Simulation summary

[HSE] Hg2Al3 (space group P-3m1): mean density of states in a window of roughly ±0.2 eV centred on EF = 0.350 states/eV per atom
[HSE] MnPdP (space group P-62m), magnetic moments in a 120° arrangement: mean density of states in a window of roughly ±0.2 eV centred on EF = 0.305 states/eV per atom, maximum atom-resolved spin moment = 3.908 μ_B
[GAM] NdAlSi2 (space group P-3m1), +0.8% (0001) biaxial strain: mean density of states in a window of roughly ±0.2 eV centred on EF = 2.246 states/eV per atom, spin polarization P close to the Fermi level = 88.15 %, maximum atom-resolved spin moment = 3.507 μ_B, energy difference ΔE with respect to the unstrained lattice = 1.215 meV/atom, average in-plane stress (tensile positive) = 1.450 GPa
[LDA] Pt2CoAl2 (space group I4/mmm): mean density of states in a window of roughly ±0.2 eV centred on EF = 0.942 states/eV per atom, spin polarization P close to the Fermi level = -70.70 %, maximum atom-resolved spin moment = 1.538 μ_B